| crystal | case | functional | remark | net areal density of Ti atoms added per cycle at 200 °C [atoms/nm²] |
|---|---|---|---|---|
| thermal atomic layer deposition of Al3Ti on the aluminum-terminated (110) surface of Al3Ti from Ti(N(CH3)2)4 followed by AlH(CH3)2 | doses: 10 Pa for 2 s then 100 Pa for 10 s, with 5 s purges | a mean-field microkinetic model on rev-vdW-DF2 (worse than guessing on published processes) | this model missed its lab check; the model has no sink for the precursor's carbon, so any that stays limits growth; saturation is unsure, as dense layers rebuild the surface; the cycles deposit an excess of the co-reactant's metal, with solid AlN favoured; the co-reactant alone keeps depositing its own metal; not yet steady | 0.0057 |